With LDA, we obtain for Te2O2SeS [Pm] (-1% biaxial strain in the (001) plane) a hole mass (harmonic mean over directions) of 0.840 m_e.
With TM, we obtain for ScSiNO2 [Imma] a hole mass (harmonic mean over directions) of 0.581 m_e.
With r2SCAN+D3(BJ), we obtain for Freon 12 [Fdd2] (at 1 GPa) (remark: doubtful: two programs disagree under rev-vdW-DF2) a hole mass (harmonic mean over directions) of 6.483 m_e.
With PBEsol, we obtain for AuKH2S2 [Pm] (on the lattice of RbAuH2S2) (remark: doubtful) a hole mass (harmonic mean over directions) of 0.289 m_e.
Calculations on high-temperature hexagonal barium aluminum oxide with HSE06 (remark: doubtful) yield a hole mass (harmonic mean over directions) of 3.003 m_e.
With GAM, we obtain for SnCd2Pb2S5 [I4mm] a hole mass (harmonic mean over directions) of 0.338 m_e.
With r2SCAN+rVV10, we obtain for HfSn2SSe5 [P3m1] (+1.5% uniaxial strain along [1-100]) a hole mass (harmonic mean over directions) of 0.605 m_e, an energy relative to the unstrained cell of 1.926 meV/atom and a uniaxial stress, positive in tension of 1.646 GPa.
With vdW-DF-cx, we obtain for γ-magnesium dihydride (+0.8% uniaxial strain along [010]) a hole mass (harmonic mean over directions) of 1.211 m_e.
With r2SCAN+D3(BJ), we obtain for C2H7N3O2 [P-1] (+2.4% biaxial strain in the (010) plane) (remark: doubtful: two programs disagree under rVV10) a hole mass (harmonic mean over directions) of 3.789 m_e.
With PBEsol, we obtain for diindium trioxide [Cmc21] (-1.5% biaxial strain in the (001) plane) (remark: doubtful) a hole mass (harmonic mean over directions) of 2.516 m_e.
Calculations on ordered Zr0.5Ti0.5O2 [P-421m] (+2% uniaxial strain along [001], other dimensions held) with LDA yield a hole mass (harmonic mean over directions) of 2.136 m_e.
Calculations on In2BAl2N5 [I-4m2] with PBEsol (remark: doubtful) yield a hole mass (harmonic mean over directions) of 0.430 m_e.
Calculations on C4H14Br2CoN2O6 [P21/c] (on the lattice of C4H14Cl2CoN2O6) with PBEsol (remark: doubtful) yield a hole mass (harmonic mean over directions) of 5.749 m_e.
Calculations on Zn2SeO [P-4m2] with PBEsol+U+D4 (remark: doubtful) yield a hole mass (harmonic mean over directions) of 0.613 m_e.
With HSE06, we obtain for IrCdCsCl6 [P312] (remark: doubtful) a hole mass (harmonic mean over directions) of 2.748 m_e.
With PBEsol, we obtain for Sn2Ge2SeTe3 [Cm] (remark: doubtful: the gap is so narrow that the bands may be inverted) a hole mass (harmonic mean over directions) of 0.098 m_e.